{"formula": "O_i close to the Si(110)–SiO2 boundary", "case": "0.5 Å into the Si from interface 2, bonded to 2 Si at charge 0", "xc": "r2SCAN", "remark": "one site in one model; shallow levels aren't counted", "stable charge across the gap of Si [e]": 0.00}
{"formula": "O vacancy with added 2 H near the interface of Al-doped HfO2/SiO2 on Si(001)", "case": "0.5 Å into the amorphous SiO2 from interface 2, the first interface of SiO2 with HfO2", "xc": "TASK", "remark": "one site in one model; shallow levels aren't counted", "stable charge across the gap of Si [e]": 0.00}